Calculated properties

Compound	Space group	Case	Theory	Electron affinity [eV]
Ge4C	C2/m	(110) surface, 14.4 Å film	AM05	4.20